Calculated properties

| formula | space group | method | result |
|---|---|---|---|
| La3Pd2Zn4 | #12 | r2SCAN | EFG tensor eigenvalue V_zz for Pd 11.8 ×10²¹ V/m²; quadrupole asymmetry parameter for palladium 0.42; unsigned quadrupole coupling constant (QCC) of Pd 188 MHz; maximum palladium nuclear quadrupole resonance (NQR) frequency 54.6 MHz |
| CaLaY2S4 | #10 | r2SCAN | EFG tensor eigenvalue V_zz for Ca -0.28 ×10²¹ V/m²; quadrupole asymmetry parameter for calcium 0.17; unsigned quadrupole coupling constant (QCC) of Ca 0.277 MHz; maximum calcium nuclear quadrupole resonance (NQR) frequency 0.059 MHz; EFG tensor eigenvalue V_zz for La -1.56 ×10²¹ V/m²; quadrupole asymmetry parameter for lanthanum 0.44 |